DFT results

tetragonal Pd2BaTe2 (I4/mmm) by DFT-PBE -> calculated energy gap 0.00 eV
tetragonal Mo2YNaO8 (I-4) by a calculation of effective masses (r2SCAN on HSE06's structure, without spin-orbit coupling) -> minimum eigenvalue of the hole effective-mass tensor 2.47 mₑ, hole effective mass in the heaviest direction 12.11 mₑ, splitting between the top two valence bands at the VBM 0.00 eV, minimum energy separation to the next conduction band for states near the CBM 0.39 eV, closest approach in energy of the top valence band to the next lower band around the VBM 0.00 eV, energy separation between the CBM and the opposite-spin conduction band edge 0.00 eV
vacancy-ordered double perovskite PdRb2Cl6 by r2SCAN+rVV10 -> volumetric mass density 3.47 g/cm^3, cohesive energy of the solid 3.05 eV/atom
tetragonal Au3V8Li2H7 (I-4m2) by DFT-PBEsol (remark: the magnetic order is undecided) -> magnetic moment 0.00 Bohr magnetons per atom
trigonal Cu3Na3P2 (P-3m1) by DFT-r2SCAN -> optical dielectric constant 8.28
Ra2PbF6 (Imm2) by DFT-HSE06 -> calculated lowest direct bandgap 6.72 eV, calculated electronic band gap E_g with SOC included 5.95 eV, volumetric mass density 6.95 g/cm^3, energy relative to the most stable decomposition products 10 meV atom⁻¹
tetragonal PdK2H5 (P4/mmm) by r2SCAN+rVV10 -> calculated lowest direct bandgap 2.74 eV
WMoS4 (P-6m2) by r2SCAN+D4 -> volume per atom 19.9 Å^3/atom
trigonal Pd4Ba2Sb2Te (P-3m1) by DFT-r2SCAN -> volume per atom 26.4 Å^3/atom
orthorhombic LaO4I (Pca21) by r2SCAN+D4 -> static dielectric constant ε_0 13.5
tetragonal ZnPtGe (P42/mmc) by r2SCAN with the coupling to phonons -> electronic specific heat coefficient γ calculated with r2SCAN 5.28 mJ/(mol K²)
orthorhombic Ga3CuP2S2 (Pmn21), temperature: 300 by Boltzmann equation in r2SCAN -> directionally averaged lattice contribution to the thermal conductivity at 300 K (DFT, r2SCAN) 14.8 W/mK